Simulation summary

| formula | space group | system | method | remark | result |
|---|---|---|---|---|---|
| NH4At | Imm2 | +2% biaxial strain in the (001) plane, other dimensions held | N12 | - | lowest optical phonon at the zone centre (negative if imaginary) 44.19 cm⁻¹; mean electronic relative permittivity 2.937; long-wavelength refractive index (mean over directions) 1.714 |
| CrSe | P63/mmc | - | r²SCAN | not the ground state | lowest optical phonon at the zone centre (negative if imaginary) 126.8 cm⁻¹ |
| Mg5Se4Te | R3m | - | PBEsol | - | lowest optical phonon at the zone centre (negative if imaginary) 28.16 cm⁻¹ |
| MoCo2 | Immm | +2% biaxial strain in the (001) plane | PET-OMat-S (machine-learned potential) | - | lowest optical phonon at the zone centre (negative if imaginary) 119.3 cm⁻¹ |
| Zr5Ni3 | P4/mmm | on the lattice of Ti5Ni3 | PET-OMat-S (machine-learned potential) | - | lowest optical phonon at the zone centre (negative if imaginary) 72.52 cm⁻¹ |
| Mo2O3 | R-3c | +0.5% uniaxial strain along [11-20] | r²SCAN | - | lowest optical phonon at the zone centre (negative if imaginary) 236.6 cm⁻¹ |
| GaAl4N5 | I-4 | - | PBEsol | - | lowest optical phonon at the zone centre (negative if imaginary) 246.1 cm⁻¹; mean electronic relative permittivity 4.840; mean lattice thermal conductivity at 300 K 94.56 W/(m K); lattice thermal conductivity across the c axis at 300 K 97.29 W/(m K); lattice thermal conductivity along the c axis at 300 K 89.09 W/(m K); mean lattice thermal conductivity at 300 K with a single isotope of each element 97.62 W/(m K) |
| Ti2Ni3 | C2/m | - | PBEsol | - | lowest optical phonon at the zone centre (negative if imaginary) 154.9 cm⁻¹ |